Simulation summary

DD-RSH-CAM, with the vacuum from r2SCAN+rVV10 predicts that the (001) surface of monoclinic lithium bismuthate (LiBiO3) [C2/m] has an ionisation energy by DD-RSH-CAM of 9.05 eV and an electron affinity by DD-RSH-CAM of 5.24 eV.
DD-RSH-CAM, with the vacuum from r2SCAN+rVV10 predicts that the (001) surface of monoclinic vanadyl arsenate (VO(AsO4)) [C2] has an ionisation energy by DD-RSH-CAM of 11.39 eV and an electron affinity by DD-RSH-CAM of 6.40 eV.
DD-RSH-CAM, with the vacuum from r2SCAN+rVV10 predicts that the (100) surface of GaAsO4 [P-421m] has an ionisation energy by DD-RSH-CAM of 10.23 eV and an electron affinity by DD-RSH-CAM of 6.14 eV.